Calculations on an In_Ge center (site 1 of 3) in orthorhombic Ca₂Ir₃NiGe₄ (C222, #21) (1 in every 12 substituted) with r2SCAN meta-GGA yield a lattice constant a of 5.863 Å, a lattice constant b of 5.859 Å, a lattice constant c of 10.40 Å, a mean distance from the doped site to its 4 nearest neighbours of 2.637 Å and a change in volume per atom of 1.257 %.